| Compound | Case | Theory | Remark | Result |
|---|---|---|---|---|
| a-La2O3/a-SiO2 interface with a nearby oxygen vacancy | depth in a-La2O3 = 0.5 Å, relative to interface 1 | TASK | one site in one model; a nearby site is lower; a lower state of another sort isn't counted; includes a wider rearrangement of the stack; a lower structure may be missing; the same calculation in HSE06 missed its lab check | transition level above valence band of amorphous La2O3 (+2/0) 2.87 eV |
| a-La2O3/a-HfO2 interface with a nearby oxygen vacancy | at a depth of 1.3 Å in amorphous HfO2 from interface 1, with 3 Hf and 1 La nearest neighbors | TASK | one site in one model; not converged with the cell's size; the same calculation in HSE06 missed its lab check | transition level above valence band of amorphous La2O3 (0/-2) 3.73 eV |